DFT results

crystal; system; functional; mean distance from Cl to 4 Ga neighbours (for the defect's Cl, 72-site cell, one k-point) [Å]; net spin moment [μB]
GaN; chlorine replacing nitrogen (ClN), charge state +2, C_3v symmetry; DFT-r2SCAN; 2.364; 0